First-principles data

tetragonal NbRu
functional: GGA-PBE
remark: doubtful: it includes the strain energy of another functional's geometry
ΔEf: -0.2 eV/atom

YAl2Si2 (P-3m1)
functional: GGA-PBEsol
ΔEf: -0.4 eV/atom

orthorhombic Hg5 S2 Se2 Te1 (C222, no. 21)
functional: PBEsol+D3(BJ)
remark: doubtful: it includes the strain energy of another functional's geometry
ΔEf: -0.2 eV/atom

rhombohedral As2 In4 N1 P1 (R3m, no. 160)
functional: PET-MAD-S 1.6 (machine-learned potential)
ΔEf: -0.2 eV/atom